Simulation summary

r2SCAN gives Li2YbNb2O7 (Imm2) an O 2p electron count per atom (filled states) of 4.9 and a barycentre of the filled part of the O 2p band referenced to the Fermi energy of -5.28 eV.
r2SCAN+rVV10 predicts that C14H19CrNO2S2 (P-1) has a C 2p electron count per atom (filled states) of 2.8, a VBM-referenced center of mass of the occupied C 2p partial DOS of -5.60 eV, an O 2p electron count per atom (filled states) of 4.5, a VBM-referenced center of mass of the occupied O 2p partial DOS of -6.39 eV, a S 3p electron count per atom (filled states) of 4.2 and a VBM-referenced center of mass of the occupied S 3p partial DOS of -2.83 eV.
r2SCAN predicts that CaHfTi2O7 (P-1) has a Hf 5d electron count per atom (filled states) of 1.6, a VBM-referenced center of mass of the occupied Hf 5d partial DOS of -3.01 eV, a Ti 3d electron count per atom (filled states) of 1.9, a VBM-referenced center of mass of the occupied Ti 3d partial DOS of -3.11 eV, an O 2p electron count per atom (filled states) of 5.0 and a VBM-referenced center of mass of the occupied O 2p partial DOS of -2.14 eV.
r2SCAN predicts that CaLaIr2Al (Imm2) has an Al 3p electron count per atom (filled states) of 2.2 and a barycentre of the filled part of the Al 3p band referenced to the Fermi energy of -3.15 eV.